Simulation summary

Formula, Case, Theory, Remark, Oxygen K-edge photoabsorption onset (defined by σ reaching 0.25 Mb) [eV], "E_centroid (O K-edge XAS, 528–548 eV) [eV]", Energy position of peak 1 of 3 in the O K-edge X-ray absorption near-edge structure [eV], Absorption peak position E_peak at the O K edge (peak 2 of 3) [eV], Energy position of peak 3 of 3 in the O K-edge absorption spectrum [eV]
amorphous InGaZnO4 (cooled at 270 K/ps), "O atom (neighbours Ga at 1.81 Å (which has 4 O), Ga at 1.88 Å (5 O), Zn at 1.97 Å (5 O)), defect-free, quenched sample 4, 1 eV broadening, energy scale calibrated to ZnO's measured peak", LAK with a full core hole on r2SCAN geometries, such values missed their lab check; a learned potential made the glass, 532.77, 538.62, 534.4, 535.8, 539.8